Computed values

Formula	Space group	System	Method	Remark	Result
second transition state in the aqueous cleavage of the Si-Cl bond of Si(OSiH3)2(OH)-Cl (a cluster model of SiO2 with leftover Cl) by water (helped by HF)	-	3 further explicit waters, etchant at 1 mol/L, associative path; at this point: Si-Cl breaks and H transfer	B3LYP-D4/C-PCM	-	d(Si–Cl) for the bond to the leaving group 2.621 angstrom; absolute value of the imaginary frequency 73 cm^-1
InP (F-43m) with S on 1.56% of the P sites (3.1×10²⁰ cm⁻³)	-	periodic array of neutral dopants, at the undoped r2SCAN+rVV10 lattice, no spin-orbit coupling	TASK on r2SCAN geometries	not checked against measurements	n/N_D 1
Mg/Ti co-substituted wurtzite AlN with cation-site fractions of 8.33% Mg and 8.33% Ti	-	zero stress, single Al₄₀Mg₄Ti₄N₄₈ SQS, monodomain state	DFT (LDA)	not checked against measurements	stiffness coefficient C11 358 GPa; stiffness coefficient C12 147 GPa; stiffness coefficient C13 122 GPa; stiffness coefficient C33 296 GPa; stiffness coefficient C44 106 GPa
am-InGaZnO₄	-	Zn atom (neighbours O at 1.96, 2.01, 2.04 and 2.21 Å; H at 1.66 Å; nearest metal Ga at 2.91 Å; 1.66 Å from the defect) at interstitial H (charge 0; as H on metal; nearest metals Zn at 1.7 Å, Ga at 2.4 Å, In at 2.7 Å, Zn at 2.8 Å and Ga at 2.9 Å)	DFT-r2SCAN	a learned potential made the glass; the structure isn't a minimum in HSE06; this form is never the stable one in HSE06	spin-up minus spin-down s-electron count in the atomic PAW sphere 0.003 electrons; atomic p spin population (PAW sphere) 0.015 electrons; d-orbital spin population in the atom's PAW sphere 0.084 electrons
gas-phase reaction BiH2(SiMe3) → BiH2 + SiMe3	-	-	a collision-limit estimate on CCSD(T)//PBE0-D3(BJ)	not checked against measurements	upper bound on log10(k∞/s⁻¹) at 200 °C -7.5; upper bound on log10(k∞/s⁻¹) at 300 °C -3.1; upper bound on log10(k∞/s⁻¹) at 400 °C 0.0
gaseous RhCp(CO)(CNMe)	-	name: carbonyl(cyclopentadienyl)(methyl isocyanide)rhodium	binary-encounter-Bethe (BEB) theory on Hartree-Fock orbitals with an ωB97M-V threshold	not checked against measurements; Hartree-Fock's electronic state may differ from DFT's	total electron impact ionisation cross-section at 50 eV 23.3 Å²; total electron impact ionisation cross-section at 70 eV 25.0 Å²; total electron impact ionisation cross-section at 100 eV 24.7 Å²; total electron impact ionisation cross-section at 200 eV 20.1 Å²; total electron impact ionisation cross-section at 500 eV 12.0 Å²; total electron impact ionisation cross-section at 1000 eV 7.36 Å²
Si₂₇C₁₈O₄₅H₅₄ model of organosilicate glass (SiCOH) with a methyl-to-silicon ratio of 2:3	-	reaction Si-O + HF → Si-F + H-O of one molecule with one Si-O bond, at the transition state for one 1.63 Å bond selected for low TS energy, attacked Si coordinated to 3 O and 1 C, leaving O to 2 Si at 134° to that bond	r2SCAN+rVV10	the glass is a bond-switching model; the highest of 2 saddles	Bader atomic charge Q of the attacked silicon centre 3.13 e; leaving O Bader charge -1.57 e; q_Bader(F of the molecule) -0.82 e; net atomic charge of the transferred H from Bader analysis 0.68 e
α-quartz SiO₂	-	S-O pair (S_O–Oᵢ), charge 0, atom: Si with 3 O at 1.61 Å and 1 S at 2.07 Å, 2.1 Å from the defect	DFT-r2SCAN	-	ground-state Bader charge of Si 3.12 e; defect-induced change in the Bader charge on silicon -0.11 e
4H-polytype SiC(0001) otherwise covered by H	-	reaction SiHCl3(g) → SiCl3* + H* (dissociative adsorption) at two neighbouring top atoms (bare Si and bare Si), in-plane supercell area 0.98 nm²	r2SCAN+rVV10	its electronic state is in doubt	ΔZPE‡ (transition state minus adsorbed state) -0.07 eV; ΔE_ZPE of the TS with respect to the separated reactants -0.07 eV; zero-point vibrational contribution to ΔE_ads in the pre-reaction state 0.00 eV; ΔE_ZPE of the product state, referenced to the separated reactants 0.04 eV
orthorhombic ordered Hf₀.₅Zr₀.₅O₂	Cmmm	Hf-site Ge (GeHf), each chemical potential set to the energy per atom of the pure element	rev-vdW-DF2 with HSE06 band edges	not checked against measurements	formation energy (E_F = E_g/2) 6.24 eV; thermodynamically stable charge state at E_F = E_VBM + E_g/2 0.00 e
Rh self-diffusion along the coincidence interface of Rh(111) with Ti(0001)	-	near-coincidence match 16:13, rotated through 13.9°, Ti layer strained in plane by 1.6% and 1.6%	DFT-r2SCAN	this method missed its lab check; an idealized interface; metastable, as the host can rebuild around the defect; the defect probably lies lower away from the interface	self-interstitial formation energy E_f^SIA of Rh 0.63 eV
Si-Ge bond oxidation by H₂O₂ + HCl in water (SiGe, cluster model SiH₂(GeH₃)-GeH₃)	-	one-step oxidation mechanism, with 3 additional explicit waters, etchant as a preformed complex at 1 M	ωB97M-V/C-PCM//B3LYP-D4	this method missed its lab check; ωB97M-V's barriers for Ge and SiGe are far above those from measured etch rates	ΔG‡(25 °C, largest rise from reactants or any earlier minimum) 140.0 kJ/mol; log10 of the Eyring rate constant per bond (s⁻¹) at 25 °C and 1 M preassociated etchant -11.7
bare (110) face of molybdenum	-	Mo(CO)6 adsorbed on a full inhibitor layer of hexafluoroacetylacetone (enol) (bound by Hhfac → C5HO2F6* + ½ H2; 2.6 per nm²), less one molecule per cell,, in-plane cell area 1.54 nm²	transition-state theory on r2SCAN+rVV10	not checked against measurements; with estimated vibrations	Arrhenius activation energy of molecular desorption at 250 °C 1.07 eV; log10 A (s⁻¹), molecular desorption, 250 °C 19.1; log10 of the molecular desorption rate constant in s⁻¹ at 150 °C 6.4; log10 of the molecular desorption rate constant in s⁻¹ at 250 °C 8.8; log10 of the molecular desorption rate constant in s⁻¹ at 350 °C 10.4
unsupported (001) nanosheet comprising 6 cationic layers of t-HfO₂ (P42/nmc)	-	indexed with a = 3.6 Å, b = 3.6 Å, c = 5.2 Å, slab cell relaxed in plane, per-area values normalized to the as-cut area, no adsorbates	LDA on r2SCAN+rVV10 geometries	not checked against measurements	bulk energy difference ΔE, parent phase minus monoclinic (P21/c) phase 114.6 meV per cation
OH⁻ attack on a SiH₂(OH)-SnH₃ cluster representing SiGeSn with Si–Sn bond rupture in aqueous medium	-	microsolvated by 3 extra waters, 1 mol/L etchant, associative route	ωB97M-V/C-PCM//B3LYP-D4	this method missed its lab check; the change with temperature is unreliable	base-10 logarithm of the per-bond Eyring rate in s⁻¹ at 80 °C and an etchant concentration of 1 mol L⁻¹ 5.3
Si(001) 2×1 surface without co-adsorbates	-	reaction Cl* + H* → HCl(g) (recombinative desorption) at facing atoms of two dimer rows (Ge-Cl and Ge-H), in-plane supercell area 2.36 nm²	RPBE//r2SCAN+rVV10	r2SCAN+rVV10 missed its lab check on barriers; a state with two lone dangling bonds may have a lower, spin-polarized form	activation energy 1.12 eV; E_a,rev (from adsorbed products) 0.19 eV; overall reaction barrier, maximum energy rise from any state to a subsequent state, including product desorption 1.12 eV
surface reaction NO(ads) → N(ads) + O(ads) on Ni/Si-terminated NiSi(111)	-	-	harmonic transition-state theory on optB88-vdW//rev-vdW-DF2	the same calculation in rev-vdW-DF2 missed its lab check on barriers	log10 of the rate constant of the forward reaction in s⁻¹ at 200 °C 12.2; log10 of the rate constant of the forward reaction in s⁻¹ at 300 °C 12.3; log10 of the rate constant of the forward reaction in s⁻¹ at 400 °C 12.5; log10 of the reverse rate constant in s⁻¹ at 300 °C, per site at unit coverages -10.6
clean Si(001)-2×1, strained by +1.5% in its plane	-	reaction Si2H6(g) → Si2H5* + H* (dissociative adsorption) at the two atoms of one dimer (bare Si and bare Si), 2.44 nm² cell	rev-vdW-DF2//r2SCAN+rVV10	r2SCAN+rVV10 missed its lab check on barriers	activation barrier relative to the adsorbed state 0.26 eV; ΔE_TS with reactants at infinite separation as reference -0.36 eV; barrier for the reverse reaction 1.97 eV; maximum uphill energy along the reaction pathway, from any state to any later one 0.26 eV
lanthanum-doped tetragonal ZrO₂ (space group P42/nmc) with La on 6.25% of its cation sites and compensating vacancies on 1.56% of its O sites	-	polar-phase (111) in-plane lattice, ε_∥ = +2%, this phase in its lowest-energy epitaxial orientation, single quasirandom Zr₃₀La₂O₆₃ supercell	r2SCAN+rVV10	the tetragonal cell is distorted, and is tetragonal only on average	average dynamical charge of La, Born (transverse) 4.25 e; average dynamical charge of Zr, Born (transverse) 5.37 e; average dynamical charge of O, Born (transverse) -2.69 e
bare (111) face of iridium	-	reaction Ru(tmm)(CO)3 → Ru(tmm)(CO)2* + CO* (Ru(tmm)(CO)3 = tricarbonyl(trimethylenemethane)ruthenium), in-plane cell area 1.02 nm²	rev-vdW-DF2//r2SCAN+rVV10	r2SCAN+rVV10 missed its lab check on barriers; the adsorbed molecule has a nearly broken bond	activation energy from the adsorbed state 0.45 eV
HC₃N⁺ → CH⁺ + NCC (gas phase)	-	parent molecule: cyanoacetylene	ωB97M-V//ωB97X-D3(BJ)	not checked against measurements	energy change on dissociation at 0 K 8.43 eV
gaseous RuCp(SiH3)(CO)2⁺	-	doublet, cation of: dicarbonyl(cyclopentadienyl)(silyl)ruthenium	ωB97X-D3(BJ)	-	zero-point vibrational energy (ZPVE) 3.534 eV
bare (0001)-oriented Ru	-	band of the symmetric Ru-N stretch of NH2 bonded to two Ru (mixed with the skeletal bend at Ru bonded to N and 9 Ru; one mode per cell) at the reacting site after the step NH3 → NH2* + H* (NH3 dissociates at a bond to H), 1.0 nm² per periodic cell	DFT-PBEsol	the product may have lower forms	bond length averaged over the stretching bonds 2.085 angstrom
surface reaction Ta(NH₂)Cl₂(ads) + H(ads) → Ta(NH₂)Cl(ads) + HCl(ads) on N-terminated ε-TaN(101̄1)	-	-	r2SCAN+rVV10//rev-vdW-DF2	the same calculation in rev-vdW-DF2 missed its lab check; a much lower path may exist; the saddle is mainly another motion than the bond's breaking; a reactant or product has no intact minimum	E_a relative to separately adsorbed reactants 3.37 eV
N on O's site in amorphous In-Ga-Zn oxide (In:Ga:Zn = 1:1:4)	-	at an O site originally bonded to Zn at 1.90 Å, Zn at 1.91 Å, In at 2.07 Å	HSE06 (relaxed in HSE06)	a learned potential made the glass; not checked against measurements, and a related check on crystals missed; one site in one model; may include the glass's own relaxation; includes a lasting rearrangement of the glass	correlation energy U including structural relaxation 0.49 eV
N on O's site in amorphous In-Ga-Zn oxide (In:Ga:Zn = 1:2:1)	-	mean over sites	DD-PBE0	a learned potential made the glass; not checked against measurements, and a related check on crystals missed	transition level ε(+/-) measured down from the CBM 1.44 eV; transition level ε(+/-) measured from the VBM 2.37 eV
amorphous Ga-Zn oxide (Ga:Zn = 5:1)	-	Ga atom (bonded to 4 O; 2.97 Å from the defect) at an O vacancy (charge +2; the missing O was bonded to 2 Ga and 1 Zn; nearest metals Ga at 2.0 Å, Zn at 2.4 Å, Ga at 2.9 Å, Ga at 3.0 Å and Ga at 3.1 Å)	DFT-r2SCAN	not checked against measurements; a learned potential made the glass; includes a lasting rearrangement of the glass; without the cell's charged background, about 0.2 eV higher per unit of positive charge; with the core hole its sign may differ	initial-state ΔBE(Ga 1s) vs. the Ga mean in the defect-free film 0.42 eV; Ga 1s BE shift (initial state only, same atom, defective minus pristine) 0.12 eV
sublimation 1/2 Al2(C6H14NO)2(Me)4(s) → AlC8H20NO(g) (C6H14NO has SMILES CNCC(C)(C)C[O-])	-	molecular solid, space group: P21/c, formula units per primitive cell: 2	rev-vdW-DF2	this method missed its lab check on differences between like compounds; this functional's sublimation energies depend on the pseudopotentials	vibrationless sublimation energy Δ_subE at 0 K 131.3 kJ/mol; ΔH_subl at 298 K (est., static energy less 2RT) 126.4 kJ/mol
the reaction AlH(Cp)* → AlH* + (Cp)* on Al/Ir-terminated IrAl(110)	-	-	harmonic transition-state theory on rev-vdW-DF2	this method missed its lab check on barriers; only an estimate, as no saddle converged	log10 of the rate constant of the forward reaction in s⁻¹ at 200 °C 5.6; log10 of the rate constant of the forward reaction in s⁻¹ at 300 °C 7.0; log10 of the rate constant of the forward reaction in s⁻¹ at 400 °C 8.0; log10 of the reverse rate constant in s⁻¹ at 300 °C, per site at unit coverages 7.7
gas-phase reaction La(OSiMe3)3 → La(OSiMe3)2 + OSiMe3	-	-	r2SCAN-D4//PBE0-D3(BJ)	not checked against measurements	reaction enthalpy for bond cleavage at 298 K 507.2 kJ/mol
(11-21) twin boundary in WC-type WC	-	-	PBEsol+SOC + Landauer transport	the same calculation in r2SCAN missed its lab check on pure metals' clean boundaries	resistance-area product 5.20 fΩ m²; electron reflection coefficient R (mean) 59.1 %; specific Landauer conductance (per unit area) 0.1136 ×10¹⁵ S/m²
an isolated pair of neutral Sc and In atoms	-	lowest electronic state found, relative to the separate atoms	scalar-relativistic CCSD(T)	not checked against measurements	energy relative to the separated atoms at R = 1.3 Å 48.48 eV; energy relative to the separated atoms at R = 1.4 Å 33.52 eV; energy relative to the separated atoms at R = 1.5 Å 23.03 eV; energy relative to the separated atoms at R = 1.6 Å 15.89 eV; energy relative to the separated atoms at R = 1.8 Å 7.534 eV; energy relative to the separated atoms at R = 2.2 Å 1.195 eV